Crystal; System; Theory; Remark; Result
amorphous SiO₂ film surface with an areal OH density of 4.1/nm²; "reaction O-H* + Ru(dmbd)(CO)3 → O-Ru(CO)3(dmbd·H)* (Ru(dmbd)(CO)3 = tricarbonyl(2,3-dimethylbutadiene)ruthenium) at a full inhibitor layer of trimethoxy(propyl)silane (bound by Si(nPr)(OMe)3 + H* → SiC5H13O2* + CH4O; 2.8 per nm²), less one molecule per cell,, 1.45 nm² cell"; r2SCAN+rVV10; "not checked against measurements; an unconfirmed saddle; one patch of a glass that a learned potential made; the slab has a lower form"; "ΔE‡ relative to the separated reactants 1.13 eV; activation barrier relative to the adsorbed state 2.03 eV"
amorphous InGaZnO4 of low density (4.75 g/cm³); "O atom (bonded to 2 Ga and 1 Zn; 2.74 Å from the defect) at an O vacancy holding one H (charge +1; as H on metal; the missing O was bonded to 2 In and 1 Ga; nearest metals Ga at 1.9 Å, In at 2.1 Å, In at 2.5 Å, Ga at 3.3 Å and In at 3.7 Å)"; HSE06 on r2SCAN geometries; "such values missed their lab check; a learned potential made the glass"; ¹⁷O quadrupole coupling constant (C_Q) 5.68 MHz
conversion of adsorbed CH₃CH and adsorbed oxygen into adsorbed CH₃C and adsorbed OH on Ru(10-15); -; RPBE//rev-vdW-DF2; -; activation barrier with respect to the separately adsorbed reactants 1.64 eV